Simulation summary

crystal; functional; remark; result
In₁₁Si₃₁Te₅₈ glass; r2SCAN with HSE06's shift; "a learned potential made the glass; this method failed a lab check: Tauc gap, between like materials"; theoretical Tauc gap energy E_T 1.118 eV
Si₀.₅₉Mg₀.₄₁O₁.₅₉ glass; r2SCAN with HSE06's shift; a learned potential made the glass; "theoretical Tauc gap energy E_T 6.056 eV; refractive index at 633 nm 1.559"